Ti4CO5 (C2/m, #12); r²SCAN; formation energy per atom: -2.77 eV per atom
α-technetium trichloride, iodine-for-chlorine substitution (site 2 of 3), 1 in every 18 substituted; rVV10 (remark: doubtful: it relaxed to a cell whose proportions differ from the given one's by over 8%); computed widest band gap in the vicinity of the Fermi level: 0.541 eV; computed energy gap between occupied and unoccupied states: 0.541 eV
ScRuIn (I4mm); r2SCAN+D3(BJ); average volume per atom: 17.8 Å³ per atom
Au2Al, slab cut parallel to the (110) plane, slab thickness of about 8 Å; r²SCAN; N(E) within ~0.2 eV of EF: 0.332 states/eV per atom
ordered Hf0.5Zr0.5C (P-3m1, #164), neutral zirconium vacancy defect (site 1 of 2), calculated in a cell of 36 atoms; HSE06; N(E) within ~0.4 eV of EF: 0.240 states/eV per atom
Mo4W2Si3 (C2); AM05; average volume per atom: 17.2 Å³ per atom
RbIO3 (Pmn21), P substituting for O (2-fold site), 1 in 24; PBEsol+D3 (remark: doubtful: it includes the strain energy of another functional's geometry); substitution energy: 4.85 eV
TiHg (P4/mmm, #123); HSE06 (remark: doubtful); magnetic moment per atom: 0.58 μ_B/atom